Crystal	Space group	System	Method	Remark	Result
Fe2CoMn2	I4mm	-	PBEsol	-	net spin moment 1.88 μ_B/atom
TaHfN	P31m, no. 157	-	PET-OMAD-S (machine-learned potential)	-	lowest q = 0 optical phonon frequency ν$_{opt}$ (minus sign if imaginary) 93.15 cm-1
L12 TiPt$_3$	Pm-3m, no. 221	+1% biaxial strain in the (110) plane, other dimensions held	PBEsol	doubtful	strain energy 5.389 meV atom⁻¹
SnGeSi$_{12}$	R3m, no. 160	+1.5% biaxial strain in the (0001) plane	GFN1-xTB (tight binding)	-	theoretical band gap 0.16 eV
MgSiN$_2$	P3m1, no. 156	-	PBE+D3	doubtful: it includes the strain energy of another functional's geometry	formation energy per atom -1.02 eV/atom
Hf4Zr2NbN7	C2/m	-1.5% uniaxial strain along [001]	PBE	-	V/N 11.6 Å^3/atom
RuCo$_2$Si$_6$	P-3m1, no. 164	-	PBEsol	-	V/N 13.2 Å^3/atom
PbTi2HfO6	R32	-	PBE	-	a-axis lattice constant 5.630 angstrom; lattice constant c 13.22 angstrom; density 7.928 g/cc; average nearest-neighbor distance 2.035 angstrom
B-Nb2O5	C2/c	+2% uniaxial strain along [010]	PBE	-	distance from niobium to the furthest atom in its first coordination sphere 2.246 angstrom; average Poisson strain -0.535 %
InGa$_3$Se$_3$S	P3m1, no. 156	at 2 GPa	PBE+D3(BJ)	-	a-axis lattice constant 3.741 angstrom; lattice constant c 15.44 angstrom; density 5.261 g/cc; average nearest-neighbor distance 2.470 angstrom; shortest Ga–neighbor distance in the first coordination shell 2.380 angstrom; distance from gallium to the furthest atom in its first coordination sphere 2.590 angstrom
Zr$_2$CN	Pmmn, no. 59	-	LDA	doubtful: the k-mesh, or the interpolation on it, may be too coarse	density of electronic states g(E) within roughly 0.2 eV on either side of the Fermi level 0.217 states/eV per atom
Ti$_5$S$_8$	C2/m, no. 12	+2.4% biaxial strain in the (001) plane	PBEsol	-	V/N 17.9 Å^3/atom